the RPA on formation and cohesion (on r2SCAN's orbitals) gives Ba2Sn [Fm-3m, #225] an E_coh (RPA) of 2.96 eV atom⁻¹. r²SCAN gives MnAl2Sn [P-1, #2] a largest atom-resolved magnetic moment of 3.34 Bohr magnetons, a magnetization of 0.00 T, a magnitude of the spin polarization at the Fermi level of 0.00 % and a ferromagnetic stabilization energy relative to the lowest competing magnetic order of -85 meV per magnetic atom.